DFT results

tetragonal Ca1 Rh2 Si2 (I4/mmm), (105) face by r²SCAN → surface energy 1.46 J/m²